DFT results

- Rb2Mn3O4 (C2/c): DFT-r2SCAN net spin moment 0.00 μB/atom